Computed values

[HSE] 4H-SiC, Ti–vacancy defect pair (Ti_Si–V_C), hk configuration, C(h) and Si(k) sites, total magnetic moment 0 μ_B for q = 0 and 1 μ_B for q = -1 (remark: the spin is unsure; a lower electronic state was found; such barriers missed their lab check, and real ones can be far lower): Marcus barrier for conduction-band electron capture by the 0 charge state = 0.31 eV, Marcus barrier for hole capture in charge state -1 = 1.11 eV
[r²SCAN] amorphous In-Ga-Zn oxide (In:Ga:Zn = 1:2:1), In atom (neighbours O at 2.09, 2.14, 2.17, 2.21 and 2.27 Å; nearest metal Ga at 2.97 Å; 2.28 Å from the defect) with the most spin in its sphere at an O vacancy (charge +1; the missing O was bonded to 2 In, 1 Ga and 1 Zn; nearest metals Zn at 2.1 Å, In at 2.2 Å, In at 2.3 Å, Ga at 2.5 Å and In at 3.3 Å) (remark: not checked against measurements; a learned potential made the glass; this method's Ga and In couplings were 30 to 70% too small in two measured radicals; the isotropic part lacks core polarization; this form is never the stable one in HSE06): a_iso(¹¹⁵In) = 1451 MHz, principal hyperfine parameter Aii of ¹¹⁵In (smallest in magnitude) = 1391 MHz, ¹¹⁵In hyperfine coupling tensor principal component (intermediate in magnitude) = 1396 MHz, A_max(¹¹⁵In) (hyperfine principal value of largest magnitude) = 1566 MHz
[r2SCAN+rVV10] otherwise H-terminated Ge(001)-(2×1), reaction Ge2H6(g) → Ge2H5* + H* (dissociative adsorption) at the two atoms of one dimer (bare Ge and bare Ge), cell cross-section 2.56 nm² parallel to the surface: Ge-Ge bond length of the newly formed bond in the product = 2.43 Å, H–Ge distance for the bond formed in the reaction, in the product = 1.54 Å
[r²SCAN] CoSi2 (Fm-3m), Ir on Co's site (remark: not checked against measurements): relative formation energy of Ir (most stable site = 0) under extreme Co-rich conditions, at which a native defect forms at no energy cost = 0.00 eV, relative formation energy of Ir (most stable site = 0) under extreme Si-rich conditions, at which a native defect forms at no energy cost = 0.00 eV, ΔEf relative to the most stable Ir site (midpoint chemical potentials) = 0.00 eV
[LC-ωPBE-D3(BJ)/SMD//B3LYP-D4] Ge-Ge bond breaking by HF in aqueous germanium etching (cluster model GeH2(OH)-GeH3), explicit solvation by 3 further H2O, 1 mol dm⁻³ etchant, by an associative mechanism (remark: this method missed its lab check): G(reactant complex) − G(separated reactants) at 25 °C = 16.3 kJ mol⁻¹, ΔG_TS1 vs. isolated reactants (Ge–F bond making plus 4 H transfers, T = 25 °C) = 64.1 kJ mol⁻¹, Gibbs free energy of the first intermediate (adduct) relative to the separated reactants at 25 °C = 11.0 kJ mol⁻¹, Gibbs free energy of the second intermediate (bond cleaved, new group on the central atom) relative to the separated reactants at 25 °C = 158.6 kJ mol⁻¹, free energy of the product complex with respect to the isolated reactants at 25 °C = 4.4 kJ mol⁻¹
[scalar-relativistic LDA] neutral Ni atom interacting with a neutral Mo atom in vacuum, lowest-lying state found, classical elastic scattering, repulsive part of the interaction, vs. relative kinetic energy (remark: not checked against measurements): diffusion cross section at 100 eV = 3.66 Å², diffusion cross section at 300 eV = 2.37 Å², diffusion cross section at 1000 eV = 1.36 Å², diffusion cross section at 3000 eV = 0.735 Å²
[RPBE//PBE0-D3(BJ)] gas-phase reaction Al(hfac)I2 → AlI2 + hfac, hfac: hexafluoroacetylacetonate (remark: not checked against measurements): enthalpy of reaction at 298 K = 463.1 kJ mol⁻¹
[r2SCAN+rVV10] free-standing (011) slab of polar orthorhombic (Pca21) HfO2 with 6 cation layers, polar axis [001], adsorbed species: OH⁻ (positive face) and H⁺ (negative face), 1 each per 37 Å² (remark: not checked against measurements): CN_eff (cation layer 1 from the polarization's positive face) = 5.6, CN_eff (cation layer 2 from the polarization's positive face) = 6.5, CN_eff (cation layer 3 from the polarization's positive face) = 6.8, CN_eff (cation layer 4 from the polarization's positive face) = 6.7, CN_eff (cation layer 5 from the polarization's positive face) = 6.9, CN_eff (cation layer 6 from the polarization's positive face) = 5.3
[RPBE//rev-vdW-DF2] RuO2* → RuO* + O* step on ruthenium/silicon-terminated CsCl-type RuSi(110) (remark: the surface itself rearranges; the barrier may be too low, as DFT didn't follow the whole path; the barrier may be far too high, as the path may not begin at the reactant's lowest pose): activation energy from the adsorbed reactant = 1.37 eV
[rev-vdW-DF2] a 4-atom Cu cluster on hydroxylated α-Al2O3(0001), with 15.3 bridging OH per nm², lowest form found, unreacted with the surface (remark: the same calculation in r2SCAN+rVV10 missed its lab check): average adatom–adatom binding energy per atom of the cluster, isolated-adatom reference (positive = attractive) = 1.17 eV, adatom detachment energy (one atom, final state an isolated adatom) = 1.89 eV, per-atom energy with the bulk metal as zero = 1.59 eV, energy released per atom on forming the adsorbed cluster from free gas-phase atoms (positive if exothermic) = 2.01 eV, fragmentation energy into adsorbed clusters of 2 and 2 atoms = 0.92 eV
[PBE0-D3(BJ)/SMD//B3LYP-D4] aqueous cleavage of the Si-N bond of Si(SiH3)(NH2)2-NHSiH3 (a cluster model of silicon-rich nitride) by acid hydrolysis with H3O⁺, explicit solvation by 3 further H2O, 1 mol dm⁻³ etchant, by an associative mechanism (remark: this method missed its lab check; the change with temperature is unreliable; probably overstates the barrier, as another protonated group would leave first; ωB97M-V's Si-N barriers are far below those from measured etch rates): per-bond log10 TST rate (rate in s⁻¹) for 1 M etchant at T = 80 °C = 4.2, per-bond log10 TST rate (rate in s⁻¹) for 1 M etchant at T = 160 °C = 5.6
[PBE0-D3(BJ)] gas-phase reaction Sc(OSiMe3)3 → Sc(OSiMe3)2 + OSiMe3 (remark: not checked against measurements): enthalpy of bond dissociation at 298 K = 531.9 kJ mol⁻¹, entropy of reaction at 298 K and 1 bar = 156 J/(mol K)
[ωB97X-D3(BJ)] gaseous WS3⁺, doublet, cation of: tungsten trisulfide: distance between the central W atom and a coordinating S atom = 2.105 Å, minimum bond angle θ(S–W–S) = 103 degrees, maximum S–W–S valence angle = 104 degrees
[RPBE] a 6-atom W cluster on bare WC(0001), ending in W, lowest form found, unreacted with the surface (remark: the same calculation in r2SCAN+rVV10 missed its lab check; a larger cell may hold a lower, longer shape): average adatom–adatom binding energy per atom of the cluster, isolated-adatom reference (positive = attractive) = 0.68 eV, adatom detachment energy (one atom, final state an isolated adatom) = 1.09 eV, per-atom energy with the bulk metal as zero = 1.32 eV, energy released per atom on forming the adsorbed cluster from free gas-phase atoms (positive if exothermic) = 6.34 eV, fragmentation energy into adsorbed clusters of 4 and 2 atoms = 1.11 eV, fragmentation energy into adsorbed clusters of 3 and 3 atoms = 2.01 eV
[r²SCAN] alpha-quartz SiO2, C–F defect pair (C_O–F_i), energetically preferred configuration in each charge state (remark: the supercell may bias an open shell's anisotropy; not checked against measurements): slope of the defect formation energy versus biaxial strain in the (001) plane (tensile positive) for charge state 0 = -87 meV/%, strain derivative of the defect formation energy for uniaxial stress along [100] (tensile strain positive), charge state 0, minimum over defect orientations = -62 meV/%, dE_f/dε for uniaxial stress ∥ [100] (ε > 0 in tension, q = 0, max. over orientations) = -14 meV/%
[r2SCAN with spin–orbit coupling] cubic LuRh3C (#221), structure optimized with r2SCAN: average carrier speed at the Fermi level = 4.80 ×10⁵ m/s
[transition-state theory on r2SCAN+rVV10] organosilicate glass (SiCOH) with CH2 as a quarter of its bridges (modelled as Si32C16O48H32), one Xe atom, at one cell's bottleneck, in a ring of 10 Si, 3 C and 7 O atoms, centred 1.27 Å from the nearest atom of the undisturbed glass, closest contact Xe to H 2.57 Å (remark: not checked against measurements; the glass is a bond-switching model; may hold only below about 10^4 Pa; uncertain by an order of magnitude or more; a real film may be far more permeable): common logarithm of that cell's permeation coefficient in mol/(m s Pa) for a dilute gas at 25 °C = -47.9
[TASK] MgPd5P (P4/mmm) (remark: not checked against measurements): combined area of the spin-up and spin-down Fermi surfaces = 16.9 Å⁻², average carrier speed at the Fermi level = 7.19 ×10⁵ m/s, g(EF), electronic density of states per atom at the Fermi level = 0.236 states/(eV atom)
[binary-encounter-Bethe (BEB) theory on Hartree-Fock orbitals with an ωB97M-V threshold] gaseous ZnH(SMe), name: hydrido(methanethiolato)zinc (remark: not checked against measurements): k_ion (Maxwellian electrons, kBT = 2 eV) = 4.6e-16 m³/s, k_ion (Maxwellian electrons, kBT = 3 eV) = 3.1e-15 m³/s, k_ion (Maxwellian electrons, kBT = 5 eV) = 1.7e-14 m³/s, k_ion (Maxwellian electrons, kBT = 10 eV) = 7.9e-14 m³/s
[rev-vdW-DF2] inward diffusion of B at the ferromagnetic Co(0001) surface, starting at the energetically preferred surface site and ending at the preferred site in the first 2.15 Å below the surface, 2.1 B atoms/nm² (remark: not checked against measurements): overall activation energy (no ZPE) = 1.45 eV, zero-point energy correction to the barrier = 0 eV, attempt frequency ν0 (T = 300 °C) = 5.1e+12 s⁻¹
[scalar-relativistic r2SCAN] neutral Ni atom interacting with a neutral Kr atom in vacuum, state: lowest found, energy reference: free atoms (remark: not checked against measurements): interaction potential at an internuclear distance of 0.25 Å = 10282.1 eV, interaction potential at an internuclear distance of 0.3 Å = 6794.6 eV, interaction potential at an internuclear distance of 0.35 Å = 4487.8 eV, interaction potential at an internuclear distance of 0.4 Å = 3088.0 eV, interaction potential at an internuclear distance of 0.45 Å = 2213.6 eV, interaction potential at an internuclear distance of 0.5 Å = 1619.7 eV
[HSE] w-Al0.75Sc0.25N:(Si,C) with Si substituting 8.33% of cations and C substituting 8.33% of anions, cell and ions relaxed to zero stress, single Al32Sc12Si4C4N44 SQS cell (remark: the same calculation in r2SCAN+rVV10 missed its lab check): in-plane optical dielectric constant (perpendicular to c) = 4.82, ε∞,∥ = 5.04
[r²SCAN] cubic TaC (#225), interstitial Cl (Cl_i) diffusion, Cl on the C site with that atom kicked out in the ground state, at the highest saddle point for 3D diffusion, where Cl has 4 C and 3 Ta neighbors: energy ħω of the lower of the two Cl modes transverse to the diffusion path (frozen lattice) = 61 meV, upper local-mode energy ħω_⊥ of chlorine transverse to the path (frozen host) = 61 meV
[r²SCAN] asymmetric 43.2° grain boundary (5 -8 4)/(-10 -2 1) (Σ35) in L12 Al3Li: interface excess volume per area = 0.44 Å, shortest Li-Li contact = 2.95 Å, shortest lithium-aluminum distance = 2.56 Å, shortest Al-Al contact = 2.55 Å
[optB88-vdW//r2SCAN+rVV10] hydroxylated monoclinic ZrO2(-111), with 4.5 bridging OH per nm², reaction O-H* + Ru(EtCp)2 → O-Ru(EtCp)* + EtCpH (Ru(EtCp)2 = bis(ethylcyclopentadienyl)ruthenium) at a full inhibitor layer of butanethiol (bound by BuSH + OH* → C4H9S* + H2O; 3.0 per nm²), 1.33 nm² cell (remark: not checked against measurements; other bonds change too): E(adsorbed products) − E(separated reactants) = 0.10 eV, reaction energy between isolated reactants and isolated products = 1.14 eV
[scalar-relativistic CCSD(T)] neutral Br atom interacting with a neutral Hf atom in vacuum, b = 0 trajectory on the lowest electronic state found, as a function of relative translational energy (remark: not checked against measurements; lacks spin-orbit coupling, which matters here): closest-approach distance at 10 eV = 1.655 Å, closest-approach distance at 30 eV = 1.444 Å, closest-approach distance at 100 eV = 1.164 Å
[r²SCAN] H_O in a-InZnO (In:Zn = 1:3), +1 charge state, H–Zn bond lengths 1.60 Å and 1.82 Å, shortest H···O distance 2.67 Å (remark: a learned potential made the glass; this method's wavenumbers just missed their lab check): highest harmonic vibrational frequency of H = 1594 cm^-1, QB(H) = -0.42 e
[ωB97M-V//ωB97X-D3(BJ)] gas-phase dissociative electron attachment e⁻ + HfCp2H → HfCp2⁻ + H (remark: not checked against measurements): minimum energy thermochemically required for the reaction at 0 K = 3.36 eV
[r2SCAN molecular dynamics] uncovered Pt(111) substrate, one impact of a neutral 4 eV Xe atom, polar angle of incidence 45°, impact parameters of 1.37 Å and 0.74 Å with respect to two first-layer Pt atoms, surface temperature 0 K, depth counted downward from the top host atom (remark: one trajectory, not a mean): total kinetic energy of the slab atoms after 142.3 fs = 0.32 eV, total kinetic energy of the slab atoms after 172.3 fs = 0.87 eV, total kinetic energy of the slab atoms after 244.3 fs = 0.53 eV, total kinetic energy of the slab atoms after 280.3 fs = 0.56 eV, total kinetic energy of the slab atoms after 316.3 fs = 0.72 eV, total kinetic energy of the slab atoms after 388.3 fs = 0.68 eV
[RPBE//r2SCAN+rVV10] β-Si3N4(0001) with 6.0 NH2 and 6.0 NH per nm², etch step (*N)2(*NH)SiF + H2O(g) → (*N)2SiF(OH)···*NH2 (H2O adding across the Si-N back bond (to *NH)), 1.50 nm² cell (remark: not checked against measurements): adsorption energy of the unreacted molecule (negative = exothermic) = -0.15 eV, reaction energy with the separated reactants as the zero of energy = 1.23 eV
[harmonic transition-state theory on rev-vdW-DF2] HCHO* → HCO* + H* on Ir(111) already carrying 3.9 × 10¹⁴ CH/cm², 1.03 nm² of surface per periodic cell (remark: this method missed its lab check on clean surfaces' barriers; any barrier to entering the layer is left out; the saddle is mainly another motion than the bond's breaking): common logarithm of the reaction probability per surface collision from the gas phase at 300 °C, layer blocking not included = 0.0
[r²SCAN] hexagonal Hf (#194), Nb on Hf's site at the I2 stacking fault on (0001): shortest interatomic distance from Nb at the site adjacent to the fault plane (closest site) = 3.118 Å, nearest-neighbor distance of Nb far from the fault = 3.097 Å, relaxation volume Ω_rel in the bulk-like region distant from the fault = -4.1 Å³